Within GGA-PBEsol, a (010) thin film of YLuO4 (around 7 Å in thickness, indices relative to the ordered structure's axes, outermost Lu exchanged for Dy) is found to have an average nearest-neighbor distance ⟨d_NN⟩ of 1.930 angstrom, a thickness excluding van der Waals radii of 5.623 angstrom and a substituent–host nearest-neighbor distance in the film of 2.159 angstrom.
The (010) surface of ZnVO3 [Cmcm] (5.1 Å film) was studied in HSE, where its theoretical band-gap energy equals 3.0 eV.